Within DFT-r2SCAN, Sc2Zn3Si in Fmmm is found to have a mass density of 5.19 g/cm^3.
Ca$_{4}$F$_{14}$Zn$_{3}$ in P$\bar{6}$2m, no. 189 was studied in DFT-r2SCAN, where its energy above the convex hull equals 46 meV per atom, its crystal binding energy relative to isolated atoms equals 4.68 eV atom⁻¹ and its mass density equals 4.14 g/cm^3.
Within DFT-r2SCAN, Eu$_{3}$O$_{6}$Sb in R$\bar{3}$, no. 148 is found to have a per-atom electron population of the occupied Sb(5p) states of 1.1, a Sb 5p-band center vs. E$_{F}$ (occupied states) of -6.99 eV, a per-atom electron population of the occupied O(2p) states of 4.9 and an O 2p-band center vs. E$_{F}$ (occupied states) of -4.73 eV.
FeCo2 in I4/mmm was studied in DFT-r2SCAN, where its V$_{zz}$ at the Fe nucleus equals 0.42 ×10²¹ V/m², its EFG asymmetry (Fe) equals 0.00, its V$_{zz}$ at the Co nucleus equals 0.82 ×10²¹ V/m², its EFG asymmetry (Co) equals 0.00, its magnitude of C$_{Q}$(Co) equals 8.37 MHz and its position of the highest-frequency peak in the cobalt NQR spectrum equals 1.79 MHz.